First-principles data

Compound  Symmetry  Case  Theory  Result
Y4LaAl5  P4/mmm  -  PET-OMat-S (machine-learned potential)  formation energy -0.41 eV/atom
Co2Ge2STe3  R3m  on the lattice of Sn2Ge2STe3  DFT-r2SCAN  lowest optical phonon at the zone centre (negative if imaginary) -31.75 cm⁻¹
PdPtGeSi  Pmc21  on the lattice of CoPtGeSi  DFT-HSE06  density of states within about 0.2 eV of the Fermi level 0.205 states/eV per atom
CuIrTa  Cmcm, no. 63  -  DFT (LDA)  density of states within about 0.2 eV of the Fermi level 0.378 states/eV per atom